Q: What does HSE06 give for a (10-10) film of TaW6 (about 10 Å thick ({541} on the underlying cubic axes))?
A: The theoretical band gap is 0.00 eV.